Computed values

AsNOSi2 (No. 4) by HSE06 => calculated band gap 3.57 eV
Bi3S2SbTe4 (No. 1), neutral point defect V_{Te} (next to 1 Bi and 2 Sb), supercell of 30 atoms by r2SCAN+D3(BJ) => mean outward shift of the defect site's first shell of neighbours -0.242 Å, largest shift of a host atom 0.764 Å
NiAs-type aluminum phosphide by r2SCAN+D4 => density of states within about 0.4 eV of the Fermi level 0.146 states/eV per atom
Al2As3In (No. 9), point defect B_{Al} (site 1 of 2), sublattice concentration 1/12 by r²SCAN => substitution energy 2.27 eV
GaIn2P3 (No. 4), neutral point defect V_{P} (next to 1 Ga and 3 In), relative to the pure elements, supercell of 24 atoms by rMS-RPBEl (remark: doubtful: it includes the strain energy of another functional's geometry) => formation energy 2.44 eV
GaNiV4 (No. 65), (100) slab, film thickness 9.8 Å by HSE06 => density of states within about 0.2 eV of the Fermi level 0.607 states/eV per atom
Cu2GdGe2 (No. 139), (100) slab, film thickness 4.0 Å by HSE03 (remark: doubtful) => density of states within about 0.2 eV of the Fermi level 0.275 states/eV per atom
Hf2S3Te, neutral point defect Te_{S} (site 3 of 3) in a sheet, relative to the pure elements, supercell of 36 atoms by BEEF-vdW (remark: doubtful: it includes the strain energy of another functional's geometry) => formation energy 1.36 eV
Y2Sc3InN6 (P2/m), neutral N vacancy (next to 1 In, 3 Sc and 2 Y), 24-atom cell by mBEEF => calculated widest gap near the Fermi level 0.756 eV, calculated gap between filled and empty levels 0.000 eV
BaCa4P4Sr (No. 12) by PBEsol (remark: doubtful: it relaxed to a cell whose proportions differ from the given one's by over 8%) => hole mass (harmonic mean over directions) 0.765 m_e, shear modulus (Hill average) 23.35 GPa, Young's modulus (Hill average) 59.32 GPa, highest zone-centre vibration of the computed cell 267.2 cm⁻¹, energy of mixing from BaCa2P2 and SrCa2P2 in the P-3m1 structure 5.112 meV/atom, Poisson's ratio (Hill average) 0.270
NiPo (P63/mmc), (10-10) surface, 3.6 Å film by HSE12s => calculated band gap 0.00 eV
Cr4NiV5 (No. 123), (101) slab, film thickness 5.7 Å by HISS => work function 3.60 eV